compound  case  functional  remark  result
elementary step CH<sub>3</sub>CH<sub>2</sub>I(ad) → C<sub>2</sub>H<sub>5</sub>(ad) + I(ad) on acac-modified Ru(0001) (ligand density 2.5 nm⁻²)  1.59 nm² cell, acac: acetylacetonate  harmonic transition-state theory on RPBE//rev-vdW-DF2  -  log10 of the reverse rate constant in s⁻¹ at 300 °C, per site at unit coverages -9.8
the reaction SiH4* → SiH3* + H* on Ni/Si-terminated NiSi(111) precovered with 1.3 iPr-amd per nm²  1.54 nm² cell, iPr-amd: N,N'-diisopropylacetamidinate  harmonic transition-state theory on optB88-vdW//rev-vdW-DF2  the same calculation in rev-vdW-DF2 missed its lab check on clean surfaces' barriers; no saddle was found on the path  log10 of the reverse rate constant in s⁻¹ at 300 °C, per site at unit coverages 1.5
the reaction Mo(PF3)6* → Mo(PF3)5* + PF3* on Mo/N-terminated β-Mo2N(001)  -  harmonic transition-state theory on RPBE//rev-vdW-DF2  a lower path, on which other bonds change too, may exist; only an estimate, as no saddle converged; further bonds break past the saddle  log10 of the reverse rate constant in s⁻¹ at 300 °C, per site at unit coverages -8.9; common logarithm of the reaction probability per molecule striking the surface from the gas at 300 °C -26.8
H<sub>2</sub>* dissociation to 2 H* on Al<sub>3</sub>Ta(110) (Al-terminated, 6.5 I/nm² precoverage)  simulation cell of 1.4 nm² in the surface plane  harmonic transition-state theory on RPBE//rev-vdW-DF2  the surface itself rearranges; the layer rearranges into a lower form than its reference; the layer has a lower arrangement that the search missed; the layer rearranges into a higher form than its reference, and a lower one may exist; the saddle is mainly another motion than the bond's breaking  log10 of the reverse rate constant in s⁻¹ at 300 °C, per site at unit coverages 4.7
SiH<sub>3</sub>Cl* → SiH<sub>3</sub>* + Cl* on the Ni-terminated δ-Ni<sub>2</sub>Si(100) surface (b < a < c setting) with 13.4 Si/nm² preadsorbed  simulation cell of 1.05 nm² in the surface plane  harmonic transition-state theory on optB88-vdW//rev-vdW-DF2  the same calculation in rev-vdW-DF2 missed its lab check on clean surfaces' barriers; the surface itself rearranges  log10 of the reverse rate constant in s⁻¹ at 300 °C, per site at unit coverages -3.4
SiH<sub>2</sub>Br<sub>2</sub>* dissociation to SiHBr<sub>2</sub>* + H* over the hexagonal MoSi<sub>2</sub>(10-11) surface with Si termination  -  harmonic transition-state theory on rev-vdW-DF2  this method missed its lab check on barriers; the surface itself rearranges; a bond is so stretched that an adsorbate may be little more than its pieces; the saddle is mainly another motion than the bond's breaking; further bonds break past the saddle  log10 of the reverse rate constant in s⁻¹ at 300 °C, per site at unit coverages 1.3
Si<sub>2</sub>H<sub>6</sub>* + Cl* → SiH<sub>3</sub>SiH<sub>2</sub>* + HCl* step on Si-terminated CoSi<sub>2</sub>(111) bearing a Cl precoverage of 9.0 atoms per nm²  simulation cell of 1.12 nm² in the surface plane  harmonic transition-state theory on optB88-vdW//rev-vdW-DF2  the same calculation in rev-vdW-DF2 missed its lab check on clean surfaces' barriers; the surface itself rearranges; the layer rearranges into a higher form than its reference, and a lower one may exist; an adsorbed state may be short-lived; the barrier may be too high, as the path starts above the reactants' lowest state; may include a further rebuilding of the surface  log10 of the reverse rate constant in s⁻¹ at 300 °C, per site at unit coverages -0.9
the reaction Si2H6* → SiH3SiH2* + H* on Si-terminated PtSi(011) (axes b < a < c) precovered with 3.8 CH2CHCH2 per nm²  1.58 nm² cell  harmonic transition-state theory on RPBE//rev-vdW-DF2  the saddle has no imaginary mode on a rigid slab; the barrier may be too low, as DFT didn't follow the whole path  log10 of the reverse rate constant in s⁻¹ at 300 °C, per site at unit coverages -3.8; log10(s<sub>r</sub>) at 300 °C, with s<sub>r</sub> the reactive sticking coefficient without blocking by the layer -17.0
reaction SiH3CH3* → CH3* + SiH3* on Ru/Si-terminated CsCl-type RuSi(110) precovered with 7.2 Cl per nm²  simulation cell of 0.97 nm² in the surface plane  harmonic transition-state theory on r2SCAN+rVV10//rev-vdW-DF2  the same calculation in rev-vdW-DF2 missed its lab check on clean surfaces' barriers; the surface itself rearranges; the layer rearranges into a higher form than its reference, and a lower one may exist; the barrier may be too high, as the path starts above the reactants' lowest state  log10 of the reverse rate constant in s⁻¹ at 300 °C, per site at unit coverages 4.0
reaction Si3H8* → SiH3SiHSiH3* + H* on Si-terminated MnP-type RhSi(011) (axes b < a < c) precovered with 4.4 PF3 per nm²  simulation cell of 1.58 nm² in the surface plane  harmonic transition-state theory on rev-vdW-DF2  this method missed its lab check on clean surfaces' barriers; an adsorbed state may be short-lived  log10 of the reverse rate constant in s⁻¹ at 300 °C, per site at unit coverages 9.7
the reaction Pt(cyclo[CCHCHCHCH])(CH3)3* → Pt(CH3)3* + cyclo[CCHCHCHCH]* on Pt(111)  -  harmonic transition-state theory on optB88-vdW//rev-vdW-DF2  the same calculation in rev-vdW-DF2 missed its lab check on barriers; the saddle has no imaginary mode on a rigid slab  log10 of the reverse rate constant in s⁻¹ at 300 °C, per site at unit coverages 10.4
elementary step SiF<sub>4</sub>* → SiF<sub>3</sub>* + F* on the Si-precovered (15.3 per nm²) Si-terminated IrSi(011) surface, axes b < a < c  simulation cell of 1.57 nm² in the surface plane  harmonic transition-state theory on RPBE//rev-vdW-DF2  the surface itself rearranges; the layer is metastable; DFT didn't follow the whole path  log10 of the reverse rate constant in s⁻¹ at 300 °C, per site at unit coverages -7.0; common logarithm of the reaction probability per molecule striking the surface from the gas at 300 °C -13.3
dissociation of adsorbed Al(CH<sub>3</sub>)<sub>3</sub>I into adsorbed Al(CH<sub>3</sub>)<sub>2</sub>I and CH<sub>3</sub> on the (101) surface of θ-CuAl<sub>2</sub>, Al/Cu-terminated  -  harmonic transition-state theory on optB88-vdW//rev-vdW-DF2  the same calculation in rev-vdW-DF2 missed its lab check on barriers; an adsorbate has partly split  log10 of the reverse rate constant in s⁻¹ at 300 °C, per site at unit coverages 2.9
elementary step Rh(cyclo[C(CHCH<sub>3</sub>)CHCHCHCH])(CHD)* → Rh(CHD)* + cyclo[C(CHCH<sub>3</sub>)CHCHCHCH]* over Rh(100)  chd: 1,3-cyclohexadiene  harmonic transition-state theory on rev-vdW-DF2  this method missed its lab check on barriers; the barrier may be far too high, as the path may not begin at the reactant's lowest pose; the path may not begin at the reactant's pose; DFT didn't follow the whole path  log10 of the reverse rate constant in s⁻¹ at 300 °C, per site at unit coverages 7.4
*BHBr<sub>2</sub> → *BBr<sub>2</sub> + *H over W(110)  -  harmonic transition-state theory on optB88-vdW//rev-vdW-DF2  the same calculation in rev-vdW-DF2 missed its lab check on barriers  log10 of the reverse rate constant in s⁻¹ at 300 °C, per site at unit coverages 8.7
H loss from Si<sub>3</sub>H<sub>8</sub>* to form SiH<sub>3</sub>SiH<sub>2</sub>SiH<sub>2</sub>* and H* on the Si-terminated (111) facet of C54-type TiSi<sub>2</sub> already bearing 5.9 I adatoms per nm²  simulation cell of 1.36 nm² in the surface plane  harmonic transition-state theory on r2SCAN+rVV10//rev-vdW-DF2  the same calculation in rev-vdW-DF2 missed its lab check on clean surfaces' barriers; the surface itself rearranges; an adsorbed state may be short-lived; the layer has a lower arrangement that the search missed; the layer rearranges into a higher form than its reference, and a lower one may exist  log10 of the reverse rate constant in s⁻¹ at 300 °C, per site at unit coverages 4.7
reaction Ir(MeCp)(chd)* + H* → Ir(chd)* + MeCpH* on Ir(100)  MeCpH: 1-methylcyclopentadiene, chd: 1,3-cyclohexadiene  harmonic transition-state theory on rev-vdW-DF2  this method missed its lab check on barriers; the saddle is only one stage's, and another may be higher; the barrier may be far too high, as the path may not begin at the reactant's lowest pose; DFT didn't follow the whole path  log10 of the reverse rate constant in s⁻¹ at 300 °C, per site at unit coverages -1.1
the reaction HfF* + H* → Hf* + HF* on Si-terminated HfSi(210) (axes b < c < a)  -  harmonic transition-state theory on optB88-vdW//rev-vdW-DF2  the same calculation in rev-vdW-DF2 missed its lab check on barriers  log10 of the reverse rate constant in s⁻¹ at 300 °C, per site at unit coverages 10.5
reaction H<sub>2</sub>* → 2 H* on Cl-precovered (8.8 nm⁻²), Al/Ir-terminated IrAl(110)  simulation cell of 1.02 nm² in the surface plane  harmonic transition-state theory on rev-vdW-DF2  this method missed its lab check on clean surfaces' barriers; the surface itself rearranges; the barrier may be too low, as DFT didn't follow the whole path  log10 of the reverse rate constant in s⁻¹ at 300 °C, per site at unit coverages -2.2
bond-breaking step CH<sub>3</sub>CH<sub>2</sub>OH* → CH<sub>3</sub>CHOH* + hydrogen adatom on molybdenum (110) with a preadsorbed CO density of 10.7 nm⁻²  simulation cell of 1.12 nm² in the surface plane  harmonic transition-state theory on rev-vdW-DF2  this method missed its lab check on clean surfaces' barriers; includes a transfer of charge that depends on the cell, and is probably overstated  log10 of the reverse rate constant in s⁻¹ at 300 °C, per site at unit coverages 1.2
SiH<sub>2</sub>Cl<sub>2</sub>* → SiHCl<sub>2</sub>* + H* on Co/Si-terminated CoSi(100) with 2.6 acac per nm²  1.56 nm² cell, acac: acetylacetonate  harmonic transition-state theory on RPBE//rev-vdW-DF2  -  log10 of the reverse rate constant in s⁻¹ at 300 °C, per site at unit coverages 0.2
elementary step CH<sub>3</sub>NCH<sub>2</sub>* → CH<sub>3</sub>NCH* + H* at the Al/Ru-terminated (110) surface of RuAl  -  harmonic transition-state theory on r2SCAN+rVV10//rev-vdW-DF2  the same calculation in rev-vdW-DF2 missed its lab check on barriers; the slab's lower magnetic state isn't used  log10 of the reverse rate constant in s⁻¹ at 300 °C, per site at unit coverages 6.4; common logarithm of the reaction probability per molecule striking the surface from the gas at 300 °C 0.0
SiH<sub>3</sub>CH<sub>3</sub>* → SiH<sub>2</sub>CH<sub>3</sub>* + H* step on Si-terminated Mo<sub>3</sub>Si(110) at a CH<sub>3</sub> precoverage of 7.4 nm⁻²  simulation cell of 1.35 nm² in the surface plane  harmonic transition-state theory on r2SCAN+rVV10//rev-vdW-DF2  the same calculation in rev-vdW-DF2 missed its lab check on clean surfaces' barriers; the layer rearranges into a lower form than its reference; the layer has a lower arrangement that the search missed; the layer rearranges into a higher form than its reference, and a lower one may exist  log10 of the reverse rate constant in s⁻¹ at 300 °C, per site at unit coverages 7.1
the reaction NiCl2* → NiCl* + Cl* on Al/Ni-terminated NiAl(110) precovered with 7.5 Cl per nm²  0.94 nm² cell  harmonic transition-state theory on r2SCAN+rVV10//rev-vdW-DF2  the same calculation in rev-vdW-DF2 missed its lab check on clean surfaces' barriers; the saddle has no imaginary mode on a rigid slab; the layer rearranges into a higher form than its reference, and a lower one may exist  log10 of the reverse rate constant in s⁻¹ at 300 °C, per site at unit coverages 2.4; log10(s<sub>r</sub>) at 300 °C, with s<sub>r</sub> the reactive sticking coefficient without blocking by the layer 0.0